Computed values

With r2SCAN meta-GGA, we obtain for the 197Au Mössbauer spectrum of RhPd₂Au (No. 166) a quadrupole splitting (Au) of 0.51 mm/s, a field gradient Vzz (Au) of 4.81 ×10²¹ V/m² and a field gradient's asymmetry (Au) of 0.00.

Calculations on the 197Au Mössbauer spectrum of Ca₅Au₂In (No. 140) with r2SCAN meta-GGA yield a quadrupole splitting (Au) of -1.65 mm/s, a field gradient Vzz (Au) of -15.5 ×10²¹ V/m² and a field gradient's asymmetry (Au) of 0.14.